Computed values

[DFT (LDA)] Bi3Sn2Zn2As [C2]: formation energy from the elements = 0.05 eV per atom
[DFT-PBEsol] NbHf2Si [P4/mmm]: V/N = 18.0 Å³/atom
[DFT-HSE06] NbOsSb [F-43m]: conduction-band effective mass = 0.30 m_e
[BEEF-vdW] Sn2CdSe2Te [P3m1]: V/N = 29.5 Å³/atom
[rev-vdW-DF2] Cu2Mg2Ba [I4/mmm]: density of states within about 0.2 eV of the Fermi energy = 0.523 states/eV per atom
[SCAN+rVV10] Ag2B [P-3m1]: formation energy from the elements = 0.25 eV per atom
[SevenNet-0 (machine-learned potential)] TaTi3N [Pm-3m] (remark: without LO-TO splitting): top zone-centre optical mode = 229 cm⁻¹
[DFT-PBEsol] NaPSSe2 [Immm] (remark: doubtful): conduction-band effective mass = 0.46 m_e
[DFT-HSE06] ScSbS [P4/nmm]: formation energy from the elements = -1.34 eV per atom
[DFT-PBEsol] Mg2PtO4 [Cmmm]: lowest optical-branch frequency at the BZ center (negative for an imaginary mode) = 153.5 cm⁻¹, average high-frequency dielectric constant = 4.338, average lattice thermal conductivity at 300 K = 24.54 W m⁻¹ K⁻¹, orientation-averaged phonon thermal conductivity at 300 K for isotopically pure material = 25.11 W m⁻¹ K⁻¹, static refractive index n(0) averaged over directions = 2.083
[r2SCAN+D3(BJ)] ReNb2ZrS8 [P3m1], +1.6% (0001) biaxial strain (remark: without LO-TO splitting): top zone-centre optical mode = 408 cm⁻¹
[PET-OMat-S (machine-learned potential)] CrB-type scandium monosilicide (remark: without LO-TO splitting): top zone-centre optical mode = 382 cm⁻¹